Calculated properties

HSE06 on r²SCAN geometries run on amorphous In-Ga-O with In:Ga = 3:1, O atom (bonded to 1 In and 2 Ga; 2.62 Å from the defect) at interstitial H (charge -1; as H on metal; nearest metals In at 1.8 Å, In at 2.0 Å, Ga at 3.3 Å, Ga at 3.4 Å and Ga at 3.5 Å) (remark: such values missed their lab check; a learned potential made the glass; usually not the lowest form at this charge; includes a lasting rearrangement of the glass) finished: NQCC C_Q for ¹⁷O = 4.66 MHz
r2SCAN run on a-InGaZnO (In:Ga:Zn = 2:3:1), O atom (bonded to 3 In and 1 Zn; 2.96 Å from the defect) at an O vacancy holding one H (charge +1; as H on metal; the missing O was bonded to 1 In and 2 Ga; nearest metals Ga at 2.0 Å, In at 2.0 Å, Ga at 2.4 Å, Ga at 3.5 Å and Zn at 3.5 Å) (remark: such values missed their lab check; a learned potential made the glass) finished: NQCC C_Q for ¹⁷O = 1.21 MHz, EFG tensor asymmetry = 0.46